PBEsol run on Si: silicon with 1 C, 2 N and 1 H added, and 1 Si removed, in charge state +1, structure 9fe6ea finished: relative energy (starting structure = 0) = -2.01 eV